Simulation summary

[rev-vdW-DF2] clean rhodium (111) surface, ordered monolayer of the phosphonic acid C10H6F17O3P (R-PO(OH)2 → RPO3* + H2, R = 1H,1H,2H,2H-perfluorodecyl), molecular coverage 2.68 nm⁻², 1 per periodic cell (remark: this kind of calculation missed its lab check): monolayer thickness d between the uppermost atoms of the uncoated substrate and of the molecules, neglecting H = 13.3 Å